When CoNiSi₄ (space group Pmmn, #59) is calculated with SevenNet-l3i5 (machine-learned potential), the atomic volume is 13.0 Å³/atom. When palladium-site nickel (next to 4 Nb and 8 Pd) in ScNbPd₆ (space group P4/mmm, #123) (1 in 24) is calculated with MACE-MPA-0 (machine-learned potential), the ΔE_sub is 0.43 eV. We ran DFT-PBEsol on a neutral indium vacancy in ordered In₀.₅Ga₀.₅BN₂ (space group I-42m, #121) (32-atom cell) (remark: doubtful: the cell isn't fully relaxed) and found that its net spin magnetisation per cell is 2.58 μB and its largest local magnetic moment (spin contribution) is 0.388 μB. We ran DFT (LDA) on silicon-site antimony in Ti₆Ge₂Si (space group P31m, #157) (1 in 6) (remark: doubtful: it includes the strain energy of another functional's geometry) and found that its ΔE_sub is 1.35 eV. We ran DFT-r2SCAN on the (101) surface of La2NiAl4Ge2 (space group I4/mmm) (16.6 Å film) and found that its electronic density of states near the Fermi level (within about 0.2 eV) is 0.416 states/eV per atom. When PdCu8 (space group I4/mmm) is calculated with N12, the computed Eg is 0.00 eV. We ran DFT-r2SCAN on nickel-site palladium (next to 4 Fe, 4 Ni and 4 Pt) in Fe₃CoPtNi₃ (space group P4mm, #99) (1 in 12) and found that its electronic density of states near the Fermi level (within about 0.4 eV) is 0.736 states/eV per atom, its spin polarization near the Fermi level is -56.29 %, its net spin magnetisation per cell is 50.6 μB and its largest local magnetic moment (spin contribution) is 3.068 μB. We ran DFT-PBEsol on a freestanding sheet of VTe₅ (space group Cmcm, #63) (1 layer) and found that its computed Eg is 0.00 eV.